Calculated properties

We ran linear response in PBEsol on Ti$_{3}$NbAl$_{2}$ (space group No. 164) and found that its dimensionless e-ph coupling constant is 0.65.